Calculated properties

With PBE0@PBE, we obtain for ordered Ge₀.₅Si₀.₅O₂ [I4₁md] ([001] axis strained uniaxially by +1.5%) a theoretical band gap of 5.6 eV.